Calculated properties

Task: estimate the LDA result for NiWF$_{6}$ (R$\bar{3}$).
Answer: shear modulus (Hill average) 30.29 GPa, Young's modulus (Hill average) 81.04 GPa, elastic constant C11 114.9 GPa, elastic constant C12 54.36 GPa, elastic constant C13 71.94 GPa and elastic constant C33 129.0 GPa

Q: What does r2SCAN give for Pb$_{2}$TiNbO$_{6}$ (P4/mmm)?
A: The volume is 13 Å³/atom.

Task: estimate the HSE06 result for KPN2 (Fd-3m).
Answer: theoretical band gap 3.9 eV

Task: estimate the r2SCAN result for BaAlGaSe4 (Ama2) (+3% uniaxial strain along [001]).
Answer: longest distance from Ga to its first shell of neighbours 2.458 Å and mean transverse strain -0.706 %

Task: estimate the HSE06 result for CdHgS2 (P3m1) (2 + 2 superlattice).
Answer: theoretical band gap 1.0 eV

Q: What does PET-OMAD-S (machine-learned potential) give for Mo$_{3}$NbN$_{4}$ (I4/mmm)?
A: The volume is 10 Å³/atom.

Q: What does LDA give for CuGePSe (R3m) (same cell size and shape as CuGePS)?
A: The density of states within about 0.2 eV of the Fermi level is 0.160 states/eV per atom and the mean Fermi velocity is 4.414 10⁵ m/s.

Q: What does HISS give for ordered MnS$_{0.75}$Se$_{0.25}$ (Cm) (same cell size and shape as Cd$_{4}$S$_{3}$Se)?
A: The net moment is 2.5 μB/atom.

Q: What does WC give for Fe$_{2}$CoPd$_{3}$ (P2/m)?
A: The net moment is 1.5 μB/atom.

Task: estimate the r2SCAN result for ZnV$_{2}$O$_{6}$ (Amm2) (at p = 8 GPa).
Answer: lowest optical phonon at the zone centre (negative if imaginary) -93.87 cm⁻¹, mean electronic relative permittivity 4.023 and long-wavelength refractive index (mean over directions) 2.006

Task: estimate the HSE12 result for chalcopyrite CdSnP$_{2}$ (I$\bar{4}$2d).
Answer: theoretical band gap 1.4 eV
Experimentally, it has a band gap of 1.17 eV (chalcopyrite).

Q: What does LDA give for YNb2Ru3 (P4/mmm) (remark: doubtful: it includes the strain energy of another functional's geometry)?
A: The energy of formation is -0.3 eV/atom.

Q: What does HSE06 give for Ba$_{3}$Sb$_{2}$O$_{8}$ (R$\bar{3}$m) ((0001) biaxial strain, ε = -2.4%)?
A: The volume is 17 Å³/atom.

Q: What does r2SCAN give for MnNi$_{2}$CuN (P4/mmm) (remark: not the ground state)?
A: The lattice constant a is 3.738 Å, the lattice constant c is 3.862 Å, the density is 7.690 g/cm³, the mean distance to the nearest neighbour is 2.036 Å and the mean distance from Mn to its 2 nearest neighbours is 1.931 Å.

Task: estimate the DD-r2SCANH result for wurtzite CdS (P63mc) (+1% uniaxial strain along [0001]).
Answer: theoretical band gap 2.5 eV
Experiment gives unstrained CdS (wurtzite, P63mc) a band gap of 2.5 eV.

Task: estimate the r2SCAN+D3(BJ) result for TeSe3O8 (Ama2).
Answer: lowest optical phonon at the zone centre (negative if imaginary) 33.42 cm⁻¹